Computed values

1. SrSnTeO<sub>6</sub> (P312), tin-site indium, 1 in 6: PBEsol+D3(BJ) (remark: doubtful: it includes the strain energy of another functional's geometry) energy of substitution 2.63 eV